DFT results

* single Al_ad on TiN(111) + 1 ML O (adlayer at the next N lattice positions): transition-state theory on RPBE with r2SCAN+rVV10's prefactor (remark: the same calculation in r2SCAN+rVV10 missed its lab check on barriers; an idealized termination) rate per path of hopping in the easiest direction (25 °C) 3.5e+06 s⁻¹, rate per path of hopping in the easiest direction (100 °C) 8.1e+07 s⁻¹, rate per path of hopping in the easiest direction (250 °C) 2.9e+09 s⁻¹, rate per path of hopping in the easiest direction (400 °C) 2.2e+10 s⁻¹
* single B atom adsorbed on Ru(0001): transition-state theory on r2SCAN+rVV10 (remark: this method missed its lab check on barriers) rate per path of hopping in the easiest direction (25 °C) 13000 s⁻¹, rate per path of hopping in the easiest direction (100 °C) 790000 s⁻¹, rate per path of hopping in the easiest direction (250 °C) 8.5e+07 s⁻¹, rate per path of hopping in the easiest direction (400 °C) 1.1e+09 s⁻¹